Simulation summary

## zincblende Al0.67Sc0.33N with 8.33% Ga cation substitution, stress-free, Al28Sc16Ga4N48 SQS supercell, one configuration
HSE06 on r2SCAN+rVV10 geometries results
remark: not checked against measurements
relative energy with respect to the wurtzite phase: 99.7 meV per formula unit

## h-BN-like ZnO with 4.17% Mg substitution on the cation sublattice, layers constrained to be planar, stress-free, Zn46Mg2O48 SQS supercell, one configuration
DFT (LDA) results
remark: not checked against measurements
relative energy with respect to the wurtzite phase: 115.6 meV per formula unit

## AlN in the flat-layer P6_3/mmc-type hexagonal structure (planarity imposed), with Ca on 16.7% and V on 8.33% of cation sites, stress-free, Al36Ca8V4N48 SQS supercell, one configuration
HSE06 on r2SCAN+rVV10 geometries results
remark: not checked against measurements
relative energy with respect to the wurtzite phase: 238.5 meV per formula unit

## layered hexagonal (held flat) ZnO with Be on 33.3% of the cation sites, stress-free, one quasi-random Zn32Be16O48 cell
DFT-PBEsol results
remark: not checked against measurements
relative energy with respect to the wurtzite phase: 207.5 meV per formula unit